Simulation summary

orthorhombic UB₂C (space group Pmma) by r2SCAN -> resistivity times mean free path along worst axis 41.4 ×10⁻¹⁶ Ω m²